Computed values

formula; system; method; remark; result
the aqueous cleavage of the Hf-O bond of Hf(OSiH3)2(OH)-OSiH3 (a cluster model of a silicate of Hf) by OH⁻; 3 further explicit waters, etchant at 1 mol/L, hydrolysis; r2SCAN-D4/SMD//B3LYP-D4; "this method missed its lab check; the change with temperature is unreliable; the metal has fewer neighbors than in many solids, so may react far more easily than its film; the metal may hold too few waters; ωB97M-V's barriers on metals are below measured ones; forms with a further bridge, which can be much lower, were left out"; log₁₀(k_TST/s⁻¹) per bond (80 °C, [etchant] = 1 M) 4.1
the aqueous cleavage of the Si-O bond of Si(OH)2-O in the ring Si(OH)2O(SiH2O)4 (a cluster model of SiO2) by F⁻ with NH4⁺; 3 further explicit waters, etchant at 1 mol/L, its parts already together, associative path; PBE0-D3(BJ)/SMD//B3LYP-D4; "this method missed its lab check; the change with temperature is unreliable"; per-bond log10 TST rate (rate in s⁻¹) for 1 M preassociated etchant at T = 80 °C 2.5
aqueous Zn-Te scission with HF as the etching species (Zn(OH)(H2O)2-TeH cluster for ZnTe); 1 M etchant, 3 more waters treated explicitly, bond from the metal to the incoming group forms first; PBE0-D3(BJ)/SMD//B3LYP-D4; "this method missed its lab check; the change with temperature is unreliable; a structure keeps a stray imaginary mode; the metal has fewer neighbors than in many solids, so may react far more easily than its film; the metal may hold too few waters; ωB97M-V's barriers on metals are below measured ones"; log₁₀(k_TST/s⁻¹) per bond (80 °C, [etchant] = 1 M) 4.7
the aqueous cleavage of the Al-N bond of Al(OH)2(H2O)-NHAl(OH)2(H2O) (a cluster model of AlN) by water; 3 further explicit waters, in pure water, hydrolysis; DLPNO-CCSD(T)/CBS//B3LYP-D4 plus ωB97M-V/SMD solvation; "this method missed its lab check; the change with temperature is unreliable; the metal has fewer neighbors than in many solids, so may react far more easily than its film; the metal may hold too few waters; ωB97M-V's barriers on metals are below measured ones; forms with a further bridge, which can be much lower, were left out"; "base-10 logarithm of the per-bond Eyring rate (s⁻¹) in neat water at 80 °C 3.8; base-10 logarithm of the per-bond Eyring rate (s⁻¹) in neat water at 160 °C 3.6"
In-As bond breaking by H2O in the water-solvated In(OH)2(H2O)-AsH2 cluster model of InAs; no further explicit waters, etchant at 1 mol/L, hydrolysis; ωB97M-V/C-PCM//B3LYP-D4; "this method missed its lab check; the change with temperature is unreliable; the metal has fewer neighbors than in many solids, so may react far more easily than its film; the metal may hold too few waters; ωB97M-V's barriers on metals are below measured ones"; "base-10 logarithm of the per-bond Eyring rate (s⁻¹) in neat water at 80 °C -6.4; base-10 logarithm of the per-bond Eyring rate (s⁻¹) in neat water at 160 °C -3.8"
aqueous cleavage of the Si-Sb bond of SiF3-SbH2 (a cluster model of antimony-doped silicon) by water; neat H₂O, associative path, 3 added explicit H₂O; PBE0-D3(BJ)/SMD//B3LYP-D4; "this method missed its lab check; the change with temperature is unreliable"; "base-10 logarithm of the per-bond Eyring rate (s⁻¹) in neat water at 80 °C 2.5; base-10 logarithm of the per-bond Eyring rate (s⁻¹) in neat water at 160 °C 3.1"